* H interstitial in an amorphous SiO2 stack sandwiched between TaN(001) electrodes, with 4.0 more O atoms per nm², 3.2 Å into the electrode, measured from interface 1, 8.0×10¹³/cm²: LAK (remark: one site in one model) Bader charge of the H atom -0.56 e